Computed values

With HSE06 hybrid DFT, we obtain for shandite-type Rh₃In₂S₂ a bulk elastic modulus of 112 GPa.
Calculations on ZnGaNS [Pmc2₁, No. 26] with SevenNet-l3i5 (machine-learned potential) yield a bulk elastic modulus of 101 GPa.
Calculations on ordered Ba₂Zn₀.₅Cd₀.₅AsSb [Cm, No. 8] with PET-OMat-S (machine-learned potential) yield a bulk elastic modulus of 32 GPa.
Calculations on Ta₅Nb₄Ru [P4/mmm, No. 123] with PET-MAD-S 1.6 (machine-learned potential) yield a bulk elastic modulus of 140 GPa.